Simulation summary

Within RPBE + harmonic transition-state theory on rescaled rev-vdW-DF2 geometries and vibrations, inward hopping of Si atoms at the Al-terminated (001) facet of θ-CuAl2 (1.4 Si/nm², surface → subsurface (2.15–5 Å), most stable sites) (remark: not checked against measurements; rough, as the saddle is mainly a motion of other atoms; the saddle leads to a state with a displaced host atom) is found to have a decadic logarithm of the 200 °C rate coefficient in s⁻¹ of -7.9, a decadic logarithm of the 300 °C rate coefficient in s⁻¹ of -4.3 and a decadic logarithm of the 400 °C rate coefficient in s⁻¹ of -1.8. Within RPBE + harmonic transition-state theory on rescaled rev-vdW-DF2 geometries and vibrations, F ingress at the Si-terminated (011) face of PtSi (with b < a < c, F loading of 1.3 atoms/nm², from the most stable site in the first 2.37 Å beneath the surface to the most stable site 2.37–4.73 Å beneath it) (remark: not checked against measurements) is found to have a decadic logarithm of the 200 °C rate coefficient in s⁻¹ of -7.1, a decadic logarithm of the 300 °C rate coefficient in s⁻¹ of -3.6 and a decadic logarithm of the 400 °C rate coefficient in s⁻¹ of -1.2. outward diffusion of F at the Si/Ti-terminated TiSi(210) surface (axes b < c < a, the most weakly bound atom of an adsorbed layer of 5.1 F atoms/nm² (5 per cell), with the others left on the surface, from its most stable site 2.15 to 4.3 Å deep to that up to 2.15 Å deep) was studied in RPBE + harmonic transition-state theory on rescaled rev-vdW-DF2 geometries and vibrations (remark: not checked against measurements), where its decadic logarithm of the 200 °C rate coefficient in s⁻¹ equals 4.3, its decadic logarithm of the 300 °C rate coefficient in s⁻¹ equals 5.9 and its decadic logarithm of the 400 °C rate coefficient in s⁻¹ equals 6.9. Within transition-state theory on r²SCAN+rVV10, the reaction Ca-O + NH3 → Ca-NH2 + H-O of one molecule with one Ca-O bond in amorphous phase of CaMgSi2O6 (one 2.36-Å bond chosen as typical, the Ca under attack bonded to 6 O, the departing O to 1 Si, 1 Mg and 1 Ca at 104° and 129° to that bond) (remark: not checked against measurements; a learned potential made the glass; other bonds change too; may be several orders of magnitude too high; the search is unsure in glasses with a metal; includes the molecule's move from another atom, where it may react more easily; the attacked bond doesn't fully break; no tunnelling or back reaction) is found to have a log₁₀ of the elementary-step rate constant in s⁻¹ once the molecule has reached the bond, at 25 °C of -26.5. The reaction Si-O + CH3OH → Si-OCH3 + H-O of one molecule with one Si-O bond in Si28B6P4O75 model of BPSG with three B and two P for every 14 Si (for one reaction site picked to give a low-energy transition state, where O joining 1 P and 1 Si at 151° is displaced from Si bonded to 4 O, breaking a 1.63 Å bond) was studied in transition-state theory on r²SCAN+rVV10 (remark: not checked against measurements; the glass is a bond-switching model; may be several orders of magnitude too high; rough, as the saddle's unstable mode wasn't resolved; no tunnelling or back reaction), where its log₁₀ of the elementary-step rate constant in s⁻¹ once the molecule has reached the bond, at 25 °C equals -1.8 and its reaction rate per bond at 25 °C in equilibrium with a gas reservoir at 1 bar (log10 of the value in s⁻¹) equals -1.8. The reaction Ge-Ge + HF → Ge-F + H-Ge of one molecule with one Ge-Ge bond in amorphous phase of GeSe (one 2.59 Å bond screened for low saddle-point energy, nearest neighbours 2 Se plus 1 Ge for the attacked Ge and 3 Se plus 1 Ge for the leaving Ge, whose remaining bonds lie 107°, 116° and 122° from this one) was studied in transition-state theory on r²SCAN+rVV10 (remark: not checked against measurements; a learned potential made the glass; may be several orders of magnitude too high; no tunnelling or back reaction), where its log₁₀ of the elementary-step rate constant in s⁻¹ once the molecule has reached the bond, at 25 °C equals 2.0 and its reaction rate per bond at 25 °C in equilibrium with a gas reservoir at 1 bar (log10 of the value in s⁻¹) equals -2.8. Within RPBE + harmonic transition-state theory on rescaled rev-vdW-DF2 geometries and vibrations, inward diffusion of S at the stepped Mo(321) surface (1.8 S atoms/nm², from its most stable site on the surface to that 2.15 to 4.3 Å deep) (remark: not checked against measurements; rough, as the saddle is mainly a motion of other atoms; the saddle leads to a state with a displaced host atom) is found to have a decadic logarithm of the 200 °C rate coefficient in s⁻¹ of -57.3, a decadic logarithm of the 300 °C rate coefficient in s⁻¹ of -45.1 and a decadic logarithm of the 400 °C rate coefficient in s⁻¹ of -36.6. Within r²SCAN+rVV10 + harmonic transition-state theory on rescaled rev-vdW-DF2 geometries and vibrations, F diffusing outward at the Nb(110) surface (from the preferred subsurface site in the top 2.15 Å to the preferred adsorption site, at 1.6 F atoms per nm²) (remark: not checked against measurements) is found to have a decadic logarithm of the 200 °C rate coefficient in s⁻¹ of 9.1, a decadic logarithm of the 300 °C rate coefficient in s⁻¹ of 9.7 and a decadic logarithm of the 400 °C rate coefficient in s⁻¹ of 10.1. The reaction Si-O + H2 → Si-H + H-O of one molecule with one Si-O bond in amorphous phase of La2Si2O7 (for cleavage of one typical Si–O bond of length 1.63 Å, Si center bound to 4 O, departing O bound to 1 Si and 2 La, angles at O of 103° and 134° to the bond) was studied in transition-state theory on r²SCAN+rVV10 (remark: not checked against measurements; a learned potential made the glass; other bonds change too; the search is unsure in glasses with a metal; the highest of 2 saddles; includes the molecule's move from another atom, where it may react more easily; no tunnelling or back reaction), where its log₁₀ of the elementary-step rate constant in s⁻¹ once the molecule has reached the bond, at 400 °C equals -3.6 and its log₁₀ of the elementary-step rate constant in s⁻¹ once the molecule has reached the bond, at 900 °C equals 3.3. F ingress at the Al-terminated (100) face of RuAl (weakest-bound atom of a 9.8 atoms/nm² F adlayer (7 per supercell), from its preferred adsorption site to its preferred subsurface site in the top 2.15 Å, others still adsorbed) was studied in rev-vdW-DF2 + harmonic transition-state theory (remark: not checked against measurements; rough, as the saddle is mainly a motion of other atoms; the saddle leads to a state with another adatom moved), where its decadic logarithm of the 200 °C rate coefficient in s⁻¹ equals -14.6, its decadic logarithm of the 300 °C rate coefficient in s⁻¹ equals -9.9 and its decadic logarithm of the 400 °C rate coefficient in s⁻¹ equals -6.5. The reaction In-O + H2 → In-H + H-O of one molecule with one In-O bond in amorphous phase of InGaZnO4 (one 2.18-Å bond chosen as typical, the In under attack bonded to 5 O, the departing O to 1 Ga, 1 Zn and 1 In at 114° and 126° to that bond) was studied in transition-state theory on r²SCAN+rVV10 (remark: not checked against measurements; a learned potential made the glass; the search is unsure in glasses with a metal; reducing the cations instead may be far more favourable; no tunnelling or back reaction), where its log₁₀ of the elementary-step rate constant in s⁻¹ once the molecule has reached the bond, at 400 °C equals 10.1, its reaction rate per bond at 400 °C in equilibrium with a gas reservoir at 1 bar (log10 of the value in s⁻¹) equals -6.2, its log₁₀ of the elementary-step rate constant in s⁻¹ once the molecule has reached the bond, at 900 °C equals 11.3 and its reaction rate per bond at 900 °C in equilibrium with a gas reservoir at 1 bar (log10 of the value in s⁻¹) equals -0.8. C ingress at the Si-terminated (021) face of ZrSi2 (axes c < a < b, 1.6 C atoms/nm², from its most stable site up to 2.58 Å deep to that 2.58 to 5.16 Å deep) was studied in RPBE + harmonic transition-state theory on rescaled rev-vdW-DF2 geometries and vibrations (remark: not checked against measurements; a host atom moved far off its site), where its decadic logarithm of the 200 °C rate coefficient in s⁻¹ equals -10.8, its decadic logarithm of the 300 °C rate coefficient in s⁻¹ equals -6.6 and its decadic logarithm of the 400 °C rate coefficient in s⁻¹ equals -3.7. The reaction Ti-O + H2 → Ti-H + H-O of one molecule with one Ti-O bond in amorphous phase of SrTiO3 (at a single typical bond 1.74 Å long, where the attacked titanium has 5 Ti–O bonds and the leaving oxygen has 1 O–Ti and 3 O–Sr bonds, the reacting one at 111°, 127° and 142° to the others) was studied in transition-state theory on r²SCAN+rVV10 (remark: not checked against measurements; a learned potential made the glass; other bonds change too; may be several orders of magnitude too high; the search is unsure in glasses with a metal; reducing the cations instead may be far more favourable; includes the molecule's move from another atom, where it may react more easily; the attacked bond doesn't fully break; no tunnelling or back reaction), where its log₁₀ of the elementary-step rate constant in s⁻¹ once the molecule has reached the bond, at 25 °C equals -4.1. The reaction Al-O + H2 → Al-H + H-O of one molecule with one Al-O bond in amorphous phase of HfAl2O5 (for one 1.66 Å Al–O bond chosen for its low-energy transition state, attacked Al coordinated by 4 O, leaving O by 2 Al, Al–O–Al angle 139°) was studied in transition-state theory on r²SCAN+rVV10 (remark: not checked against measurements; a learned potential made the glass; other bonds change too; may be several orders of magnitude too high; the search is unsure in glasses with a metal; the attacked bond doesn't fully break; no tunnelling or back reaction), where its log₁₀ of the elementary-step rate constant in s⁻¹ once the molecule has reached the bond, at 25 °C equals -1.5 and its reaction rate per bond at 25 °C in equilibrium with a gas reservoir at 1 bar (log10 of the value in s⁻¹) equals -18.4. Within transition-state theory on r²SCAN+rVV10, the reaction Se-Se + HBr → Se-Br + H-Se of one molecule with one Se-Se bond in amorphous GeSe2 (at one 2.41 Å bond picked for a low transition state, with the attacked Se bonded to 1 Ge and 1 Se, and the leaving Se to 1 Ge and 1 Se at an angle of 86° to the bond) (remark: not checked against measurements; a learned potential made the glass; may be several orders of magnitude too high; no tunnelling or back reaction) is found to have a log₁₀ of the elementary-step rate constant in s⁻¹ once the molecule has reached the bond, at 25 °C of -5.4 and a reaction rate per bond at 25 °C in equilibrium with a gas reservoir at 1 bar (log10 of the value in s⁻¹) of -8.0. inward diffusion of B at the ferromagnetic Ni(111) surface (B areal density 2.1 nm⁻², from the energetically preferred site in the top 2.15 Å to that 2.15–4.3 Å below the surface) was studied in r²SCAN+rVV10 + harmonic transition-state theory on rescaled rev-vdW-DF2 geometries and vibrations (remark: not checked against measurements), where its decadic logarithm of the 200 °C rate coefficient in s⁻¹ equals -6.0, its decadic logarithm of the 300 °C rate coefficient in s⁻¹ equals -2.7 and its decadic logarithm of the 400 °C rate coefficient in s⁻¹ equals -0.3.